First-principles data

Q: What does DFT (r2SCAN) give for VFeIrRh in I-4m2 (remark: doubtful)?
A: The density of states N(E) averaged over approximately E_F ± 0.4 eV is 0.753 states/eV per atom and the max. atomic spin moment m_s is 3.152 Bohr magnetons.

Q: What does SCAN0 give for AgPd₂AuO₄ (silver palladium gold oxide) in P2/m (remark: doubtful)?
A: The computed largest gap near E_F is 1.325 eV and the computed energy of the lowest unoccupied state relative to the highest occupied state is 1.325 eV.

Task: estimate the DFT-PBEsol result for a (100) slab of MgRb₂HF₃ in Immm (8.1 Å film).
Answer: specific surface energy 0.35 J/m²

Task: estimate the PBEsol+SOC result for Li₈TeSe₃O₁₆ in P2.
Answer: computed largest gap near E_F 2.467 eV and computed energy of the lowest unoccupied state relative to the highest occupied state 2.467 eV

Task: estimate the BEEF-vdW result for a neutral phosphorus interstitial (Pᵢ) in CuGe₂P₃ in Imm2 (30-atom cell).
Answer: density of states N(E) averaged over approximately E_F ± 0.4 eV 0.141 states/eV per atom

Q: What does PET-OMAD-S (machine-learned potential) give for neutral hydrogen at an interstitial site (Hᵢ) in ScPdZn₄ intermetallic in F-43m (24-atom cell, from the pure elements)?
A: The energy of formation is 0.76 eV.

Q: What does rev-vdW-DF2 give for a sheet of WMoSSe3 in Pm (1 layer)?
A: The computed band gap is 1.51 eV.

Q: What does DFT (r2SCAN) give for neutral arsenic on the aluminum site (As_Al) (site 1 of 3) in Al₃Ga₄AsSb₆ in P1 (42-atom cell) (remark: doubtful)?
A: The net spin magnetisation per cell is 0.222 Bohr magnetons and the max. atomic spin moment m_s is 0.029 Bohr magnetons.

Task: estimate the HSEsol result for Pd2Au2Zn in Fmmm.
Answer: V/N 15.1 Å³/atom

Q: What does BEEF-vdW give for Co₂Ni₃Cu₂ intermetallic in I4mm?
A: The density of states N(E) averaged over approximately E_F ± 0.4 eV is 0.976 states/eV per atom, the spin polarization near the Fermi level is -63.68 % and the max. atomic spin moment m_s is 1.708 Bohr magnetons.

Q: What does hybrid DFT (HSE06) give for a film with its surfaces parallel to the (110) planes of Ru₄CuAl₅ intermetallic (about 9 Å thick ({310} on the underlying cubic axes), with Pt for the outermost Ru)?
A: The density of states N(E) averaged over approximately E_F ± 0.2 eV is 0.303 states/eV per atom.

Task: estimate the HSEsol result for the (101) surface of AgAlSe2 in P42/m (8.6 Å film).
Answer: CBM depth below vacuum 3.17 eV

Q: What does DFT-PBEsol give for MnFe2Ni in P3m1?
A: The density of states N(E) averaged over approximately E_F ± 0.4 eV is 1.315 states/eV per atom, the spin polarization near the Fermi level is -4.00 % and the max. atomic spin moment m_s is 1.095 Bohr magnetons.

Task: estimate the DFT (LDA) result for SrIrZn₂ intermetallic in R-3m (remark: doubtful: it includes the strain energy of another functional's geometry).
Answer: E_form -0.25 eV atom⁻¹

Q: What does PET-OMat-S (machine-learned potential) give for MnFe3Co in Cmmm?
A: The V/N is 11.4 Å³/atom.

Q: What does hybrid DFT (HSE06) give for CdS (cadmium sulfide) in R3m?
A: The computed lowest direct bandgap is 2.150 eV.
Experiment gives CdS (P63mc) a band gap of 2.42 eV (bulk).

Task: estimate the rVV10 result for a 2D form of CrTlO₂Cl₂ in Pmm2 (1 layer).
Answer: max. atomic spin moment m_s 2.526 Bohr magnetons

Task: estimate the r2SCAN-L result for a neutral scandium-site vacancy (V_Sc) (next to 3 Ga and 4 Pd) in Sc₄PdGa₃ intermetallic in Pmm2 (32-atom cell, from the pure elements) (remark: doubtful: it includes the strain energy of another functional's geometry).
Answer: energy of formation 2.89 eV

Task: estimate the HISS result for the (110) surface of SrHN in Cmcm (12.0 Å film) (remark: doubtful: it includes the strain energy of another functional's geometry).
Answer: specific surface energy 0.52 J/m²

Q: What does r2SCAN+D3(BJ) give for the (010) surface of Sc6Se5S in C2/m (11.4 Å film)?
A: The computed band gap is 0.00 eV.

Task: estimate the hybrid DFT (HSE06) result for a (010) slab of Ag₂Al intermetallic in P2₁/m (6.0 Å film) (remark: doubtful: it includes the strain energy of another functional's geometry).
Answer: specific surface energy 0.95 J/m²

Q: What does HISS+SOC give for a neutral Nb vacancy in LaNbSi3 in P63/mmc (30-atom cell)?
A: The density of states N(E) averaged over approximately E_F ± 0.4 eV is 0.316 states/eV per atom.

Q: What does DFT (r2SCAN) give for a (001) slab of Mg₂YPd intermetallic in Cmcm (4.1 Å film)?
A: The density of states N(E) averaged over approximately E_F ± 0.2 eV is 0.881 states/eV per atom.

Task: estimate the r2SCAN+D3(BJ) result for MgCdI₄ (magnesium cadmium iodide) in P2/m.
Answer: E_form -1.21 eV atom⁻¹